In experiments on CO3Zn (R-3c), the bulk modulus is 124 GPa.
Q: What does LDA, Reuss's bound, as under hydrostatic pressure give for smithsonite (CO₃Zn)?
A: The bulk modulus is 144 GPa.